{"formula": "Be3Cu", "sg": "C2/m", "case": "(001) surface, 6.4 Å film", "xc": "DFT (LDA)", "mean distance to the nearest neighbour [Å]": 2.136, "distance between the film's outermost nuclei [Å]": 5.217, "shortest distance between two atoms [Å]": 2.092}